DFT results

Formula & Case & Theory & Remark & Indium 3d core-level binding energy minus its mean value in the film without defects [eV] \\
\hline
a-InGaZnO$_{4}$ at a low density of 5.53 g/cm³ & In atom (neighbours O at 2.03, 2.08, 2.18 and 2.23 Å; H at 1.94 Å; nearest metal In at 3.06 Å; 1.94 Å from the defect) at an O vacancy holding one H (charge +1; as H on metal; the missing O was bonded to 4 In; nearest metals In at 2.2 Å, In at 2.3 Å, In at 2.5 Å, In at 2.5 Å and Ga at 3.5 Å) & r2SCAN ΔSCF & not checked against measurements; a learned potential made the glass; without the cell's charged background, about 0.2 eV higher per unit of positive charge & 0.46 \\